DFT results

When Sn-doped Al31Ga14In3N48 under +2% strain is calculated with HSE (32% exact exchange), the energy referenced to the fully relaxed bulk binaries is 48 meV per cation.

We ran PBEsol on Si: silicon with 1 Pt and 1 H added, structure 152a02 and found that its E − E_start is -0.50 eV.

We ran DFT-r2SCAN on CeMgSn (Pnma) and found that its calculated density is 5.66 g/cc.

When BaGa (Cmcm) is calculated with r2SCAN+rVV10 (remark: the magnetic order is undecided), the net magnetization is 0.21 μ_B/atom.

When NiAsP (Pmn21) is calculated with DFT-r2SCAN, the enthalpy of formation is -0.34 eV/atom.

When Cu3Zn2S4 (Pm) (element: Cu, temperature: 600, vacancies: 0) is calculated with PET-OMAD, by classical dynamics, the activation energy for Cu diffusion in the perfect crystal from MD with a universal potential is 0.33 eV.

When K3AlS3 (C2/m) is calculated with DFT-HSE06, the theoretical Eg^dir is 4.06 eV.

When NaTi3P4 (R-3m) is calculated with DFT-r2SCAN, the cell volume per atom is 17.2 Å³/atom.